DFT results

ScCu$_3$Al$_2$O$_6$ in P$\bar{3}$m1, trigonal was studied in DFT-LDA (remark: doubtful), where its hole mass (harmonic mean over directions) equals 1.392 m_e. Within r2SCAN meta-GGA, BaAlInO$_4$ in P6$_3$, hexagonal (remark: doubtful) is found to have a hole mass (harmonic mean over directions) of 2.772 m_e. RbCsSc$_2$Se$_4$ in P$\bar{6}$m2, hexagonal was studied in PBEsol+SOC, where its hole mass (harmonic mean over directions) equals 0.429 m_e. Ac$_4$Se$_3$SCl$_4$ in P$\bar{4}$3m, cubic was studied in EV93 (remark: doubtful), where its hole mass (harmonic mean over directions) equals 1.772 m_e. Cu2ZnCl4 in I-42m was studied in DFT (PBEsol), where its hole mass (harmonic mean over directions) equals 1.496 m_e, its shear modulus (Hill average) equals 10.48 GPa, its Young's modulus (Hill average) equals 27.49 GPa, its elastic constant C11 equals 31.21 GPa and its elastic constant C12 equals 18.47 GPa. Within DFT (PBEsol), FrKI$_2$ in R$\bar{3}$m, rhombohedral is found to have a hole mass (harmonic mean over directions) of 1.040 m_e, a shear modulus (Hill average) of 4.96 GPa, a Young's modulus (Hill average) of 12.91 GPa, an elastic constant C11 of 16.52 GPa and an elastic constant C12 of 6.02 GPa. MgZnSi$_2$Sb$_4$ in I$\bar{4}$, tetragonal was studied in DFT-LDA, where its hole mass (harmonic mean over directions) equals 0.121 m_e. Within r2SCAN meta-GGA, Cs$_2$InP in Amm2, orthorhombic is found to have a hole mass (harmonic mean over directions) of 1.585 m_e. Zn3CdS2Se2 in Cm was studied in optB86b-vdW, where its hole mass (harmonic mean over directions) equals 0.307 m_e. Within vdW-DF-cx, Fr$_2$Li$_2$Hg$_2$Te$_3$Se in C2, monoclinic is found to have a hole mass (harmonic mean over directions) of 0.324 m_e. Within r2SCAN meta-GGA, CuSiSbS in R3m is found to have a hole mass (harmonic mean over directions) of 0.294 m_e. Within DFT (PBEsol), Ga$_7$P$_5$As$_2$ in R3m, rhombohedral is found to have a hole mass (harmonic mean over directions) of 0.204 m_e, a shear modulus (Hill average) of 50.00 GPa, a Young's modulus (Hill average) of 124.2 GPa, an elastic constant C11 of 155.2 GPa and an elastic constant C12 of 47.10 GPa. Within r2SCAN meta-GGA, LaZnPO in R$\bar{3}$m, rhombohedral is found to have a hole mass (harmonic mean over directions) of 0.423 m_e. K3RbBeSb2 in R3m was studied in mTASK (remark: doubtful), where its hole mass (harmonic mean over directions) equals 3.479 m_e. Within r2SCAN meta-GGA, Hg3SbI3 in Pm is found to have a hole mass (harmonic mean over directions) of 0.103 m_e. Within r2SCAN meta-GGA, BaSrInRh$_3$O$_8$ in R3m, rhombohedral (remark: doubtful) is found to have a hole mass (harmonic mean over directions) of 2.686 m_e.